DFT results

HSE06 hybrid DFT gives GaCd2AuS4 in I-42m, no. 121 a conduction-band effective mass of 0.15 m₀.